Calculated properties

When Cu in an interstitial position adjacent to an Al substitutional on Si (Cuᵢ–Al_Si) in quartz (SiO₂) in P3₂21, trigonal (charge -1, spin 1/2, about C2 symmetry, nucleus: O with 2 Si at 1.60 to 1.72 Å, 2.54 Å from the atom with the most spin, mean of 2 alike) is calculated with r²SCAN on HSE06 geometries (remark: this charge is never the stable one), the nuclear quadrupole coupling constant of ¹⁷O is -4.30 MHz and the site spin magnetisation (Voronoi-cell integration) is 0.154 electrons.

We ran r²SCAN on HSE06 geometries on a Ti substitutional on Hf (Ti_Hf) in monoclinic HfO₂ in P2₁/c, monoclinic (charge -1, spin 1/2, about C1 symmetry, nucleus: O with 2 Hf at 2.02 to 2.04 Å and 1 Ti at 2.06 Å, 2.06 Å from the atom with the most spin) and found that its nuclear quadrupole coupling constant of ¹⁷O is 0.50 MHz and its site spin magnetisation (Voronoi-cell integration) is -0.003 electrons.

When H in an interstitial position (Hᵢ) in theta-Al₂O₃ (charge 0, spin 1/2, about Cs symmetry, nucleus: O with 1 H at 1.52 Å and 3 Al at 1.78 to 1.92 Å, 1.52 Å from the atom with the most spin) is calculated with r²SCAN on HSE06 geometries (remark: this charge is never the stable one), the nuclear quadrupole coupling constant of ¹⁷O is -0.43 MHz and the site spin magnetisation (Voronoi-cell integration) is 0.195 electrons.